Formula & Case & Method & Remark & Result \\
\hline
cobalt cluster (4 atoms) on SiO2 (α-cristobalite, (101) surface, 4.9 NH2 per nm²) & lowest form found, unreacted with the surface & HSE06+D3(BJ)//r2SCAN+rVV10 & the same calculation in r2SCAN+rVV10 missed its lab check; may include a change of the surface itself; rests on an intact structure that is metastable against reacting with the surface; the surface is metastable, as it has a lower form & average adatom–adatom binding energy per atom of the cluster, isolated-adatom reference (positive = attractive) 0.76 eV; binding energy per atom relative to free atoms (positive = bound) 1.67 eV; energy cost of dividing into two surface-bound clusters with 2 and 2 atoms 1.12 eV \\
a 3-atom W cluster on bare RuAl(110) & lowest form found, unreacted with the surface & r2SCAN+rVV10 & this method missed its lab check; the program warned about an electronic state; the slab's magnetism may be an artefact & average adatom–adatom binding energy per atom of the cluster, isolated-adatom reference (positive = attractive) 0.20 eV; binding energy of one atom to the rest of the adsorbed cluster, relative to an isolated adatom (positive if bound) 0.28 eV; ΔE per atom relative to bulk metal 1.90 eV; binding energy per atom relative to free atoms (positive = bound) 6.45 eV \\